formula  symmetry  theory  result
CuGa2Te3I  No. 8  r2SCAN+rVV10  nearest-neighbour Cu–Te distance 2.54 Å; nearest-neighbour Ga–I distance 2.59 Å; nearest-neighbour Ga–Te distance 2.62 Å
SrZn2Al  No. 62  r²SCAN  minimum Zn–Zn interatomic distance 2.51 Å; nearest-neighbour Zn–Al distance 2.58 Å; nearest-neighbour Sr–Zn distance 3.29 Å
Fe3Br8  No. 12  r2SCAN+U+rVV10  nearest-neighbour Fe–Br distance 2.29 Å
HgCd2O3  Imm2  r²SCAN  nearest-neighbour Cd–O distance 2.19 Å; nearest-neighbour Hg–O distance 2.26 Å
Fe2NiPt3  No. 65  r²SCAN  nearest-neighbour Fe–Pt distance 2.63 Å; nearest-neighbour Ni–Pt distance 2.66 Å
TiMnRuGa  No. 216  r²SCAN  nearest-neighbour Mn–Ga distance 2.63 Å; nearest-neighbour Ti–Mn distance 2.63 Å; nearest-neighbour Ti–Ru distance 2.63 Å
Ag2Nb4O11  R-3c  r²SCAN  nearest-neighbour Nb–O distance 1.97 Å; nearest-neighbour Ag–O distance 2.54 Å
Rb2NiRh3F12  No. 166  r2SCAN+U  nearest-neighbour Rh–F distance 1.98 Å; nearest-neighbour Ni–F distance 1.99 Å; nearest-neighbour Rb–F distance 3.02 Å